First-principles data

r2SCAN+rVV10 predicts that a metal-ferroelectric-metal stack of (001)-oriented P4mm BaTiO3 and Ag(001) electrodes at zero bias (16 cation planes thick, ending in TiO2 below and BaO above, fcc Ag strained to fit the film, abrupt single-domain model, polarized toward the top interface, reached by spontaneous reversal from the opposite polarity, planes counted from the interface that the polarization points away from) (remark: not checked against measurements) has a polar cation–anion off-centring along the film normal in cation layer 1 of 0.17 angstrom, a polar cation–anion off-centring along the film normal in cation layer 2 of 0.09 angstrom, a polar cation–anion off-centring along the film normal in cation layer 3 of 0.16 angstrom, a polar cation–anion off-centring along the film normal in cation layer 4 of 0.13 angstrom, a polar cation–anion off-centring along the film normal in cation layer 5 of 0.14 angstrom and a polar cation–anion off-centring along the film normal in cation layer 6 of 0.13 angstrom.

r2SCAN+rVV10 predicts that an MFM capacitor at V = 0 (film: Pca21 Hf0.5Zr0.5O2 (111), both electrodes: Ru (0001)) (6 cation planes thick, ordered alloy, hcp Ru strained to fit the film, abrupt single-domain model, polarization counted from cubic fluorite, with 1/2 H added for each outermost cation at its top interface, polarized away from the top interface, planes counted from the interface that the polarization points away from) (remark: not checked against measurements) has a polar cation–anion off-centring along the film normal in cation layer 1 of 0.18 angstrom, a polar cation–anion off-centring along the film normal in cation layer 2 of 0.19 angstrom, a polar cation–anion off-centring along the film normal in cation layer 3 of 0.18 angstrom, a polar cation–anion off-centring along the film normal in cation layer 4 of 0.18 angstrom, a polar cation–anion off-centring along the film normal in cation layer 5 of 0.17 angstrom and a polar cation–anion off-centring along the film normal in cation layer 6 of 0.22 angstrom.

r2SCAN+rVV10 predicts that a tetragonal P4mm KNbO3(001) slab between two TiC(001) contacts held at the same potential (16 cation planes thick, ending in NbO2 below and KO above, rock-salt TiC strained to fit the film, abrupt single-domain model, polarized away from the top interface, planes counted from the interface that the polarization points away from) (remark: not checked against measurements; the electrode is strained by up to 8.1%) has a polar cation–anion off-centring along the film normal in cation layer 1 of 0.18 angstrom, a polar cation–anion off-centring along the film normal in cation layer 2 of 0.05 angstrom, a polar cation–anion off-centring along the film normal in cation layer 3 of 0.05 angstrom, a polar cation–anion off-centring along the film normal in cation layer 4 of 0.07 angstrom, a polar cation–anion off-centring along the film normal in cation layer 5 of 0.04 angstrom and a polar cation–anion off-centring along the film normal in cation layer 6 of 0.07 angstrom.

r2SCAN+rVV10 gives a tetragonal P4mm PbTiO3(001) slab between two TiN(001) contacts held at the same potential (16 cation planes thick, ending in TiO2 below and PbO above, rock-salt TiN strained to fit the film, abrupt single-domain model, polarized away from the top interface, planes counted from the interface that the polarization points away from) (remark: not checked against measurements; the electrode is strained by up to 8.1%) a polar cation–anion off-centring along the film normal in cation layer 1 of 0.61 angstrom, a polar cation–anion off-centring along the film normal in cation layer 2 of 0.38 angstrom, a polar cation–anion off-centring along the film normal in cation layer 3 of 0.51 angstrom, a polar cation–anion off-centring along the film normal in cation layer 4 of 0.35 angstrom, a polar cation–anion off-centring along the film normal in cation layer 5 of 0.47 angstrom and a polar cation–anion off-centring along the film normal in cation layer 6 of 0.33 angstrom.

r2SCAN+rVV10 predicts that a shorted capacitor of tetragonal (P4mm) PbTiO3 (001) between Pt(001) electrodes (9 cation planes thick, ending in TiO2, fcc Pt strained to fit the film, abrupt single-domain model, planes counted from the interface that the polarization points away from) (remark: not checked against measurements) has a polar cation–anion off-centring along the film normal in cation layer 1 of 0.22 angstrom, a polar cation–anion off-centring along the film normal in cation layer 2 of 0.33 angstrom, a polar cation–anion off-centring along the film normal in cation layer 3 of 0.27 angstrom, a polar cation–anion off-centring along the film normal in cation layer 4 of 0.34 angstrom, a polar cation–anion off-centring along the film normal in cation layer 5 of 0.27 angstrom and a polar cation–anion off-centring along the film normal in cation layer 6 of 0.34 angstrom.

r2SCAN+rVV10 gives a shorted Hf0.5Zr0.5O2-based FeCAP (Pca21 phase, (111) orientation) with VN(111) electrodes terminated by vanadium (6 cation planes thick, ordered alloy, rock-salt VN strained to fit the film, abrupt single-domain model, polarization counted from cubic fluorite, planes counted from the interface that the polarization points away from) (remark: not checked against measurements; the electrode is strained by up to 6.9%; an electrode reconstructed) a polar cation–anion off-centring along the film normal in cation layer 1 of 0.22 angstrom, a polar cation–anion off-centring along the film normal in cation layer 2 of 0.17 angstrom, a polar cation–anion off-centring along the film normal in cation layer 3 of 0.17 angstrom, a polar cation–anion off-centring along the film normal in cation layer 4 of 0.17 angstrom, a polar cation–anion off-centring along the film normal in cation layer 5 of 0.17 angstrom and a polar cation–anion off-centring along the film normal in cation layer 6 of -0.05 angstrom.

r2SCAN+rVV10 predicts that a metal-ferroelectric-metal stack of (001)-oriented P4mm BaTiO3 and Pt(001) electrodes at zero bias (21 cation planes thick, ending in BaO, fcc Pt strained to fit the film, abrupt single-domain model, planes counted from the interface that the polarization points away from) (remark: not checked against measurements) has a polar cation–anion off-centring along the film normal in cation layer 1 of 0.35 angstrom, a polar cation–anion off-centring along the film normal in cation layer 2 of 0.13 angstrom, a polar cation–anion off-centring along the film normal in cation layer 3 of 0.16 angstrom, a polar cation–anion off-centring along the film normal in cation layer 4 of 0.16 angstrom, a polar cation–anion off-centring along the film normal in cation layer 5 of 0.15 angstrom and a polar cation–anion off-centring along the film normal in cation layer 6 of 0.16 angstrom.

r2SCAN+rVV10 gives a shorted SrRuO3(001)/PbTiO3(001)/SrRuO3(001) MFM stack (tetragonal P4mm ferroelectric, SrO electrode termination) (thickness 17 cation planes, terminated by TiO2, in-plane biaxial strain -2%, SrRuO3 in the cubic perovskite structure strained to match the ferroelectric, abrupt junctions, single-domain state, plane 1 at the interface that P points away from) (remark: not checked against measurements) a polar cation–anion off-centring along the film normal in cation layer 1 of 0.32 angstrom, a polar cation–anion off-centring along the film normal in cation layer 2 of 0.34 angstrom, a polar cation–anion off-centring along the film normal in cation layer 3 of 0.30 angstrom, a polar cation–anion off-centring along the film normal in cation layer 4 of 0.34 angstrom, a polar cation–anion off-centring along the film normal in cation layer 5 of 0.30 angstrom and a polar cation–anion off-centring along the film normal in cation layer 6 of 0.34 angstrom.

r2SCAN+rVV10 predicts that a shorted SrNbO3(001)/PbZr0.5Ti0.5O3(001)/SrNbO3(001) MFM stack (tetragonal P4mm ferroelectric, NbO2 electrode termination) (17 cation planes thick, ending in PbO, ordered alloy, cubic perovskite SrNbO3 strained to fit the film, abrupt single-domain model, planes counted from the interface that the polarization points away from) (remark: not checked against measurements) has a polar cation–anion off-centring along the film normal in cation layer 1 of 0.47 angstrom, a polar cation–anion off-centring along the film normal in cation layer 2 of 0.35 angstrom, a polar cation–anion off-centring along the film normal in cation layer 3 of 0.48 angstrom, a polar cation–anion off-centring along the film normal in cation layer 4 of 0.36 angstrom, a polar cation–anion off-centring along the film normal in cation layer 5 of 0.48 angstrom and a polar cation–anion off-centring along the film normal in cation layer 6 of 0.35 angstrom.

r2SCAN+rVV10 gives a short-circuited Pt(111)/wurtzite Al0.67Sc0.33N(0001)/Pt(111) capacitor (8 cation planes thick, ordered alloy with zigzag chains of the rarer cation, fcc Pt strained to fit the film, abrupt single-domain model, with 2/3 N added for each outermost cation at its top interface, polarized toward the top interface, planes counted from the interface that the polarization points away from) (remark: not checked against measurements) a polar cation–anion off-centring along the film normal in cation layer 1 of 0.44 angstrom, a polar cation–anion off-centring along the film normal in cation layer 2 of 0.52 angstrom, a polar cation–anion off-centring along the film normal in cation layer 3 of 0.51 angstrom, a polar cation–anion off-centring along the film normal in cation layer 4 of 0.51 angstrom, a polar cation–anion off-centring along the film normal in cation layer 5 of 0.51 angstrom and a polar cation–anion off-centring along the film normal in cation layer 6 of 0.50 angstrom.

r2SCAN+rVV10 gives a KNbO3(001) thin-film capacitor (polar tetragonal P4mm phase) with Ru-terminated RuAl(001) electrodes at zero bias (short circuit) (monodomain ferroelectric of 17 cation planes with KO terminations, CsCl-type RuAl epitaxially strained to it, atomically sharp interfaces, planes counted from the interface with negative bound polarization charge) (remark: not checked against measurements; the electrode is strained by up to 5.8%) a polar cation–anion off-centring along the film normal in cation layer 1 of 0.35 angstrom, a polar cation–anion off-centring along the film normal in cation layer 2 of 0.11 angstrom, a polar cation–anion off-centring along the film normal in cation layer 3 of 0.11 angstrom, a polar cation–anion off-centring along the film normal in cation layer 4 of 0.14 angstrom, a polar cation–anion off-centring along the film normal in cation layer 5 of 0.09 angstrom and a polar cation–anion off-centring along the film normal in cation layer 6 of 0.14 angstrom.

r2SCAN+rVV10 predicts that a short-circuited MoN(0001)/Ga0.67Sc0.33N(0001)/MoN(0001) capacitor with a wurtzite film and Mo-terminated electrodes (8 cation planes thick, ordered alloy with zigzag chains of the rarer cation, NiAs-type MoN strained to fit the film, single domain, planes counted from the interface that the polarization points away from) (remark: not checked against measurements; an interface reacted) has a polar cation–anion off-centring along the film normal in cation layer 1 of 1.19 angstrom, a polar cation–anion off-centring along the film normal in cation layer 2 of 0.59 angstrom, a polar cation–anion off-centring along the film normal in cation layer 3 of 0.57 angstrom, a polar cation–anion off-centring along the film normal in cation layer 4 of 0.58 angstrom, a polar cation–anion off-centring along the film normal in cation layer 5 of 0.59 angstrom and a polar cation–anion off-centring along the film normal in cation layer 6 of 0.61 angstrom.

r2SCAN+rVV10 gives a metal-ferroelectric-metal stack of (001)-oriented P4mm BaTiO3 and Al(001) electrodes at zero bias (16 cation planes thick, ending in TiO2 below and BaO above, fcc Al strained to fit the film, abrupt single-domain model, polarized away from the top interface, planes counted from the interface that the polarization points away from) (remark: not checked against measurements; an electrode reconstructed) a polar cation–anion off-centring along the film normal in cation layer 1 of 0.51 angstrom, a polar cation–anion off-centring along the film normal in cation layer 2 of 0.19 angstrom, a polar cation–anion off-centring along the film normal in cation layer 3 of 0.17 angstrom, a polar cation–anion off-centring along the film normal in cation layer 4 of 0.17 angstrom, a polar cation–anion off-centring along the film normal in cation layer 5 of 0.14 angstrom and a polar cation–anion off-centring along the film normal in cation layer 6 of 0.15 angstrom.

r2SCAN+rVV10 gives a BaTiO3(001) thin-film capacitor (polar tetragonal P4mm phase) with Ir-terminated IrAl(001) electrodes at zero bias (short circuit) (16 cation planes thick, ending in TiO2 below and BaO above, CsCl-type IrAl strained to fit the film, abrupt single-domain model, polarized toward the top interface, planes counted from the interface that the polarization points away from) (remark: not checked against measurements; the electrode is strained by up to 6.2%) a polar cation–anion off-centring along the film normal in cation layer 1 of 0.07 angstrom, a polar cation–anion off-centring along the film normal in cation layer 2 of 0.15 angstrom, a polar cation–anion off-centring along the film normal in cation layer 3 of 0.16 angstrom, a polar cation–anion off-centring along the film normal in cation layer 4 of 0.15 angstrom, a polar cation–anion off-centring along the film normal in cation layer 5 of 0.16 angstrom and a polar cation–anion off-centring along the film normal in cation layer 6 of 0.15 angstrom.

r2SCAN+rVV10 gives a shorted SrRuO3(001)/KNbO3(001)/SrRuO3(001) MFM stack (tetragonal P4mm ferroelectric, SrO electrode termination) (17 cation planes thick, ending in NbO2, cubic perovskite SrRuO3 strained to fit the film, abrupt single-domain model, planes counted from the interface that the polarization points away from) (remark: not checked against measurements) a polar cation–anion off-centring along the film normal in cation layer 1 of 0.12 angstrom, a polar cation–anion off-centring along the film normal in cation layer 2 of 0.09 angstrom, a polar cation–anion off-centring along the film normal in cation layer 3 of 0.11 angstrom, a polar cation–anion off-centring along the film normal in cation layer 4 of 0.07 angstrom, a polar cation–anion off-centring along the film normal in cation layer 5 of 0.12 angstrom and a polar cation–anion off-centring along the film normal in cation layer 6 of 0.07 angstrom.